r²SCAN gives an oxygen interstitial adjacent to a substitutional germanium impurity at the silicon site in 4H-silicon carbide a donor level (+1/0) above Ev of -0.05 eV and a transition level (0/-2) above Ev of 2.02 eV.
HSE06 predicts that Zr migration by the vacancy mechanism in Al2O3 (space group R-3c) (corundum, on Al's site, paired with a vacancy of Al, charge -2) has a 3D migration barrier of 2.58 eV and an energy at the top of the highest solute-atom jump of 2.19 eV.
r²SCAN gives the (Mn_Pd + Pd_Mn) defect complex in tetragonal Mn₇Pd₉ (space group I4/mmm) (charge: 0) a total energy change on exchanging the positions of two nearby atoms of 0.13 eV.
r2SCAN with HSE06 band edges predicts that a hydrogen interstitial in rhombohedral PZT 50/50 (Pb₂ZrTiO₆) (space group R3m) has a transition level (+1/-1) above Ev of 3.13 eV and a transition level (+1/-1) below Ec of 0.76 eV.
r2SCAN with HSE06 band edges gives a nitrogen vacancy in wurtzite gallium(III) nitride (remark: further charges may be stable) a transition level (+3/+1) above Ev of 0.38 eV, a transition level (+3/+1) below Ec of 2.82 eV, a donor level (+1/0) above Ev of 2.90 eV, a donor level (+1/0) below Ec of 0.30 eV, an acceptor level (0/-1) above Ev of 3.10 eV and an acceptor level (0/-1) below Ec of 0.10 eV.
DD-RSH-CAM predicts that a substitutional aluminum impurity at the magnesium site in monoclinic SrMgB₂O₅ (space group P2₁/c) has a transition level (+1/-1) above Ev of 7.27 eV and a transition level (+1/-1) below Ec of 1.72 eV.
r2SCAN+rVV10 predicts that monoclinic Li(O₂)₄ (001) (space group P2/m) (terminated by 2 O over Li) has a work function φ of 5.26 eV.
r2SCAN with HSE06 band edges predicts that Li on Hg's site in CuHg2BS4 (space group I-4) (site 2c at 0 0.5 0.25) has an acceptor level (0/-1) above Ev of 0.03 eV and an acceptor level (0/-1) below Ec of 1.23 eV.
HSE06 predicts that rhombohedral V₂Fe₃Ge₂ (01-12) (space group R3m) (terminated by a half layer of Fe over 2 V, from the bulk band edges) has an ionisation energy of 4.49 eV.
r2SCAN+U+rVV10 predicts that rhombohedral molybdenum dioxide (MoO₂) (space group R3m) has an E_exf per unit area of 23.8 meV/Å^2, an E_exfol/atom of 54 meV/atom, a monolayer ionization potential of 7.07 eV and a χ (monolayer) of 6.18 eV.
r2SCAN+U predicts that a random substitutional alloy of Ni₂Si₀.₇₅Fe₀.₂₅O₄ (space group Fd-3m) has an energy of mixing of 4.5 meV/atom, a solid-solution interaction parameter W of 0.167 eV per shared site, a net magnetic spin moment μ_spin of 0.36 μ_B/atom, a ρ of 5.38 g/cm3 and a departure of the cell volume from Vegard's law (positive if larger) of 0.2 %.
HSE06 gives a (100) slab of monoclinic chromyl fluoride (CrO₂F₂) (space group P2₁/c) (terminated by O over O and Cr, from the bulk band edges) an electron affinity χ of 5.77 eV.
HSE06 gives orthorhombic ordered Ba₀.₇₅Sr₀.₂₅O (130) (space group Cmmm) (terminated by a half layer of Ba over O, from the bulk band edges) an electron affinity χ of -0.26 eV.
r²SCAN gives hexagonal BaPt₅ (10-10) (space group P6/mmm) (terminated by a half layer of BaPt over Pt) a work function φ of 3.00 eV.
r²SCAN predicts that Sn at infinite dilution in rock-salt niobium monocarbide (space group Fm-3m) (remark: it replaces Nb) has an E_sol at the solubility limit of 3.97 eV and a volume change of 3.9 Å³ per solute atom.
r2SCAN with HSE06 band edges gives a hydrogen interstitial in alpha-rhombohedral boron a transition level (+1/-1) above Ev of 1.31 eV and a transition level (+1/-1) below Ec of 0.79 eV.
r²SCAN predicts that CsCl-type ScIr (111) (terminated by a half layer of Ir over Sc) has a half the trace of the surface stress tensor (tensile positive) of 2.3 N/m.
r2SCAN with HSE06 band edges predicts that a substitutional cobalt impurity at the copper site in tetragonal CaCuN (space group P4₂/mmc) (remark: further charges may be stable) has a zero-phonon transition energy for electron capture by the q = +1 defect of 0.83 eV, a dFC (electron capture, initial charge state +1) of 0.17 eV, a peak photon energy emitted if electron capture by the +1 charge state is radiative of 0.67 eV and a 300 K emission peak width (FWHM) for capture of a CBM electron by the +1 charge state of 0.22 eV.
r²SCAN gives orthorhombic ZrFeSi (100) (space group Pnma) (terminated by Zr over Fe) a vertical relaxation of surface zirconium (negative towards the centre of the slab) of -0.24 Å.
r²SCAN gives the (201) surface of Zr2Co2In (space group P4/mbm) (ending in Co over Zr) a γ_surf of 1.76 J/m2.
r2SCAN with HSE06 band edges gives a chlorine interstitial in orthorhombic uranyl chloride (UO₂Cl₂) (space group Pnma) (remark: further charges may be stable) a transition level (+3/+1) above Ev of 0.05 eV, a transition level (+3/+1) below Ec of 3.39 eV, a transition level (+1/-1) above Ev of 1.91 eV and a transition level (+1/-1) below Ec of 1.52 eV.
r2SCAN+rVV10 gives monoclinic Sc₂GeTe₄ (20-1) (space group C2/m) (terminated by Te over Sc, from the bulk band edges) an electron affinity χ of 4.47 eV.
r²SCAN predicts that Cu3Au-type PdCu₃ (111) (terminated by PdCu₃ over PdCu₃) has a vertical relaxation of surface copper (negative towards the centre of the slab) of -0.05 Å and a vertical relaxation of surface palladium (negative towards the centre of the slab) of 0.01 Å.
HSE06 predicts that antisite tellurium on the mercury sublattice in trigonal ordered Hg₀.₅Cd₀.₅Te (space group P3m1) (remark: further charges may be stable) has a double donor level (+2/+1) above Ev of 0.11 eV, a double donor level (+2/+1) below Ec of 0.50 eV, a donor level (+1/0) above Ev of 0.24 eV and a donor level (+1/0) below Ec of 0.38 eV.